Ir(Me-amd)(CO)2 adsorbed on Ir(111), Me-amd: N,N'-dimethylacetamidinate | rev-vdW-DF2 | d_min(Ir_ads-Ir_surf) 2.55 Å | d(C_ads–Ir_surf), shortest 1.95 Å | maximum Ir–N bond distance in the adsorbate 2.05 Å | maximum C–N bond distance in the adsorbate 1.44 Å | adsorbate C–C bond length 1.49 Å | adsorbate Ir–C bond length 2.07 Å